Calculated properties

Crystal  Symmetry  System  Theory  Result
Ni$_9$Si$_2$Sb  P4/mmm, no. 123  -  r2SCAN meta-GGA  bulk elastic modulus 219 GPa
Zr$_2$GaN  P6$_3$/mmc, no. 194  (10-11)-oriented surface  r2SCAN meta-GGA  surface energy σ 1.70 J/m²
AlSiCN  Pmc2$_1$, no. 26  -  HSE06 hybrid DFT  calculated E$_{gap}$ 2.85 eV
VReOF5·4H2O  P21  -  r2SCAN+U+rVV10  maximum local magnetic moment 1.60 μ_B; magnetization 0.00 T; energy gain of the FM state over the most stable alternative spin configuration -1 meV per magnetic atom
MnRhSi  Pnma  -  r2SCAN meta-GGA  bulk elastic modulus 156 GPa
Fe$_6$CoSi  R3m, no. 160  double counting: fixed, bands: r2scan, kelvin: 600  r2SCAN+DMFT at 600 K with a fixed double counting, paramagnetic  energy gap from paramagnetic DMFT 0.0 eV; largest screened local moment along one axis from paramagnetic DMFT 2.26 μ_B; largest DMFT instantaneous local moment m$_{inst}$ along the spin quantisation axis 2.57 μ_B
TcIr3  P63/mmc  -  r2SCAN meta-GGA  magnetic moment 0.00 μB per atom
TaCo$_2$B  Pnma, no. 62  -  r2SCAN meta-GGA  calculated density 12.21 g cm⁻³; formation energy ΔE$_{cp}$ relative to the most competing phases 67 meV per atom; atomisation energy per atom 6.29 eV per atom; density of states at the Fermi energy 0.29 per eV per atom
Sr$_4$Nb$_4$O$_{11}$  P4/mmm, no. 123  -  r2SCAN meta-GGA  magnetic moment 0.00 μB per atom
Ca$_3$AlN$_3$  P2$_1$/c, no. 14  -  derived from r2SCAN and from diffusion Monte Carlo on cohesion (with LDA's fixed nodes)  volumetric cohesive energy E$_{coh}$/V calculated with diffusion QMC 0.312 eV/Å³
Y$_4$AsS$_3$  R-3m, no. 166  -  r2SCAN meta-GGA  bulk elastic modulus 93 GPa
YSb$_3$Te$_6$  R3m, no. 160  -  r2SCAN meta-GGA  bulk elastic modulus 23 GPa